Sc2Pd8Au (C2/m) by DFT-r2SCAN -> ε′(633 nm) -2.5, imaginary part of the relative permittivity at 633 nm 23
tetragonal calcium iridium silicide CaIr4Si2 (P4_2/mnm) by DFT-r2SCAN -> ε′(633 nm) 7.9, imaginary part of the relative permittivity at 633 nm 21
orthorhombic calcium zinc silicide Ca2ZnSi3 (Imm2) by DFT-r2SCAN -> ε′(633 nm) 4.0, imaginary part of the relative permittivity at 633 nm 11
Sc4PTe3 (Cmmm) by DFT-r2SCAN -> ε′(633 nm) 4.4, imaginary part of the relative permittivity at 633 nm 7.5
tetragonal SrZn2GaAl intermetallic (I4mm) by DFT-r2SCAN -> ε′(633 nm) 5.6, imaginary part of the relative permittivity at 633 nm 17
monoclinic La3Pt2Al4 intermetallic (C2/m) by DFT-r2SCAN -> ε′(633 nm) -3.5, imaginary part of the relative permittivity at 633 nm 16
TaNb2B6 (P6/mmm) by DFT-r2SCAN -> ε′(633 nm) -14, imaginary part of the relative permittivity at 633 nm 19
Pd14GaAl (P4/mmm) by DFT-r2SCAN -> ε′(633 nm) -14, imaginary part of the relative permittivity at 633 nm 20
hexagonal Hf2PN (P6_3/mmc) by DFT-r2SCAN -> ε′(633 nm) 0.27, imaginary part of the relative permittivity at 633 nm 21
tetragonal MgHfPt intermetallic (P4/nmm) by DFT-r2SCAN -> ε′(633 nm) -6.7, imaginary part of the relative permittivity at 633 nm 25
Sr2PdBi3 (Pmm2) by r2SCAN+rVV10 -> ε′(633 nm) -1.8, imaginary part of the relative permittivity at 633 nm 16
orthorhombic RuCuZnAl intermetallic (Pmmm) by DFT-r2SCAN -> ε′(633 nm) -1.4, imaginary part of the relative permittivity at 633 nm 11
tetragonal FeNi4 intermetallic (I4/m) by DFT-r2SCAN -> ε′(633 nm) -9.5, imaginary part of the relative permittivity at 633 nm 25
tetragonal Sr2Zn3InGa4 intermetallic (P-4m2) by DFT-r2SCAN -> ε′(633 nm) 1.2, imaginary part of the relative permittivity at 633 nm 20
TiPd6Sb (P4/mmm) by DFT-r2SCAN -> ε′(633 nm) -5.3, imaginary part of the relative permittivity at 633 nm 35
orthorhombic Ca2Zn5Ga intermetallic (Cmcm) by DFT-r2SCAN -> ε′(633 nm) -12, imaginary part of the relative permittivity at 633 nm 14
orthorhombic HfNi2Cu intermetallic (Pmmn) by DFT-r2SCAN -> ε′(633 nm) 1.6, imaginary part of the relative permittivity at 633 nm 23
orthorhombic La2PtAu intermetallic (Pmc2_1) by DFT-r2SCAN -> ε′(633 nm) -3.0, imaginary part of the relative permittivity at 633 nm 11
tetragonal Ti2IrPtCu2In2 (P-4m2) by DFT-r2SCAN -> ε′(633 nm) 1.2, imaginary part of the relative permittivity at 633 nm 24
orthorhombic lanthanum copper aluminum silicide LaCu2Al4Si (Pmm2) by DFT-r2SCAN -> ε′(633 nm) 2.0, imaginary part of the relative permittivity at 633 nm 23
orthorhombic titanium indium silicide Ti5In2Si2 (Cmce) by DFT-r2SCAN -> ε′(633 nm) 2.0, imaginary part of the relative permittivity at 633 nm 19
hexagonal Hf4C2BiSb (P-6m2) by DFT-r2SCAN -> ε′(633 nm) -4.8, imaginary part of the relative permittivity at 633 nm 17
orthorhombic Ti6CoNi2 intermetallic (Amm2) by DFT-r2SCAN -> ε′(633 nm) 8.4, imaginary part of the relative permittivity at 633 nm 23
tetragonal Fe2RhIr intermetallic (P4/mmm) by DFT-r2SCAN -> ε′(633 nm) 9.7, imaginary part of the relative permittivity at 633 nm 55
Hf3Ni2Ru (P4/mmm) by DFT-r2SCAN -> ε′(633 nm) 0.20, imaginary part of the relative permittivity at 633 nm 14
rutile IrO2 by DFT-r2SCAN -> ε′(633 nm) 0.36, imaginary part of the relative permittivity at 633 nm 3.2
hexagonal thulium iridium boride TmIr3B2 (P6/mmm) by DFT-r2SCAN -> ε′(633 nm) 8.6, imaginary part of the relative permittivity at 633 nm 16
monoclinic Sc8RhPd2 intermetallic (C2/m) by DFT-r2SCAN -> ε′(633 nm) -0.85, imaginary part of the relative permittivity at 633 nm 16
tetragonal lanthanum telluride La2Te (I4/mmm) by r2SCAN+rVV10 -> ε′(633 nm) -6.5, imaginary part of the relative permittivity at 633 nm 12
orthorhombic BaMgPd2 intermetallic (Pmmn) by DFT-r2SCAN -> ε′(633 nm) -3.1, imaginary part of the relative permittivity at 633 nm 11
tetragonal BaCuTe2Se4 (I-42m) by r2SCAN+rVV10 -> ε′(633 nm) -0.12, imaginary part of the relative permittivity at 633 nm 6.0
Pd6AuSn (C2/m) by DFT-r2SCAN -> ε′(633 nm) -8.6, imaginary part of the relative permittivity at 633 nm 20